Calculated properties

Crystal; Symmetry; System; Functional; Density of states within about 0.4 eV of the Fermi level [states/eV per atom]
orthorhombic tungsten aluminum oxide (WAlO4); Cmmm; K at the W position (K_{W}), 1 out of 4; PBEsol; 0.057